Task: estimate the LAK on r2SCAN geometries result for an O atom (bonded to 2 In and 1 Ga; 3.11 Å from the defect) at an O vacancy holding one H (charge +1; as H on metal; the missing O was bonded to 1 In, 1 Ga and 2 Zn; nearest metals Ga at 2.0 Å, Zn at 2.2 Å, Zn at 2.4 Å, In at 3.0 Å and Ga at 3.1 Å) in amorphous InGaZnO4 (remark: such values missed their lab check; a learned potential made the glass).
Answer: C_Q (e²qQ/h) of ¹⁷O 3.68 MHz